DFT results

DFT (r2SCAN) predicts that interstitial O at the interface between SiO₂ and Si₀.₇₅Ge₀.₂₅(001) strained to the Si lattice (depth 3.7 Å in amorphous SiO₂ measured from interface 2, bonds to 1 O and 1 Si in the 0 charge state and to 2 Si in the -2 state) (remark: one site in one model; the defect moves or rebonds away from this site; its depth differs with its charge; the same calculation in HSE06 missed its lab check) has a transition level above valence band of Si0.75Ge0.25 (-1/-2) of 0.30 eV.
hybrid DFT (HSE06) gives interstitial Ge near the interface of HfO2/SiO2 on Si0.75Ge0.25(001) strained to Si (0.3 Å into the Si0.75Ge0.25 from interface 4, the lower (001) face of Si0.75Ge0.25 against SiO2, bonded to 3 Ge + 2 Si at charge +2, bonded to 1 Ge + 1 H + 1 Si at charge -1) (remark: one site in one model; one charge is only metastable; the defect moves or rebonds away from this site; this method missed its lab check) a transition level above valence band of Si0.75Ge0.25 (+1/0) of -0.42 eV, a transition level below conduction band of Si0.75Ge0.25 (+1/0) of 1.34 eV, a transition level above valence band of amorphous HfO2 (+1/0) of 3.08 eV, a transition level below conduction band of amorphous HfO2 (+1/0) of 2.47 eV, a transition level above valence band of amorphous SiO2 (+1/0) of 3.65 eV and a transition level below conduction band of amorphous SiO2 (+1/0) of 3.82 eV.
HISS gives V_Si close to the interface of Si grown pseudomorphically on Si₀.₇₅Ge₀.₂₅(001) (Si₀.₇₅Ge₀.₂₅ side of interface 1, depth 2.1 Å, 4 Si first neighbours) (remark: one site in one model; a nearby site is lower; a lower state of another sort isn't counted; the same calculation in HSE06 missed its lab check) a transition level above valence band of Si0.75Ge0.25 (+1/0) of 0.33 eV, a transition level above valence band of Si0.75Ge0.25 (0/-1) of 0.62 eV and a transition level above valence band of Si0.75Ge0.25 (-1/-2) of 0.93 eV.